At the r²SCAN+rVV10 level, a sheet of CoI3 (space group C2/m) (3 layers) shows a calculated band gap of 1.01 eV. According to PBEsol+SOC, a (100)-oriented surface of tetragonal Au2 In1 Zn2 (space group P4/mbm) (3.9 Å thick layer) has a calculated band gap of 0.00 eV. According to hybrid DFT (HSE06), a (10-10)-oriented surface of rhombohedral Sc4 Si1 Zn3 (space group R-3m) (6.7 Å thick layer) has a calculated band gap of 0.00 eV. According to optPBE-vdW, a (001)-oriented surface of orthorhombic In6 Y1 Zr5 (space group Immm) (6.7 Å thick layer) has a calculated band gap of 0.00 eV. According to r²SCAN+SOC, a (100)-oriented surface of monoclinic Mo4 Ta2 Ti1 W2 (space group C2/m) (19.2 Å thick layer) has a calculated band gap of 0.00 eV. At the HSE03 level, a (001)-oriented surface of orthorhombic Lu2 O5 Ti1 (space group Cmcm) (15.4 Å thick layer) shows a calculated band gap of 4.08 eV. At the HSE12 level, a (11-20)-oriented surface of trigonal Al2 As1 Sb1 (space group P3m1) (4.2 Å thick layer) shows a calculated band gap of 2.56 eV. According to hybrid DFT (HSE06), a (001)-oriented surface of α-cristobalite SiO2 (10.6 Å thick layer) has a calculated band gap of 5.50 eV. As measured, bulk SiO2 (amorphous, fused silica) has a band gap of 8.7 eV. According to HISS, a (010)-oriented surface of orthorhombic Eu1 Ir1 Sn2 (space group Cmcm) (5.5 Å thick layer) has a calculated band gap of 0.00 eV. At the LAK level, a freestanding sheet of monoclinic Bi1 Sb1 Sn1 Te4 (space group P2/m) (2 ML) (remark: doubtful: the k-points may have missed a band edge, or a crossing of bands) shows a calculated band gap of 0.69 eV. At the hybrid DFT (HSE06) level, Pd2PtSn2 (space group Cmc21) shows a calculated band gap of 0.00 eV. According to DFT (PBEsol), a (100)-oriented surface of monoclinic Al1 Mo6 Ti2 (space group C2/m) (12.1 Å thick layer) has a calculated band gap of 0.00 eV.